We ran HISS+SOC on MgLi2SiSe4 (space group I-42m) and found that its volume is 23.2 Å³ per atom.
We ran r²SCAN on Au5 Sc1 (space group #189) and found that its resistivity at 300 K is 22.5 μΩ cm.
We ran GGA-PBEsol on tin triphosphide (space group #166) and found that its density of states within about 0.2 eV of the Fermi level is 0.223 states/eV per atom, its shear modulus (Hill average) is 28.27 GPa, its Young's modulus (Hill average) is 71.64 GPa, its elastic constant C11 is 120.9 GPa, its elastic constant C12 is 37.04 GPa and its elastic constant C13 is 34.81 GPa.
When chalcopyrite silver indium telluride (under 1.5 GPa) is calculated with HISS, the lowest optical phonon at the zone centre (negative if imaginary) is 30.87 cm⁻¹.